Computed values

With HSE06 ΔSCF on r2SCAN geometries, we obtain for an In atom (with a share of the trapped electrons; neighbours O at 2.14, 2.18, 2.19 and 2.19 Å; nearest metal Ga at 2.64 Å; 2.55 Å from the defect) at an O vacancy holding one H (charge -1; as H on metal; the missing O was bonded to 1 In, 1 Ga and 2 Zn; nearest metals Zn at 1.7 Å, Ga at 2.0 Å, Zn at 2.3 Å, In at 2.5 Å and Zn at 3.2 Å) in amorphous InGaZnO4 of low density (4.75 g/cm³) (remark: not checked against measurements; a learned potential made the glass; it may ionize in a larger cell; metals trap two of the electrons, and in HSE06 such forms are almost never as stable as charge +1; without the cell's charged background, about 0.2 eV higher per unit of positive charge) an In 3d binding energy relative to the average for indium in the defect-free film of -1.18 eV.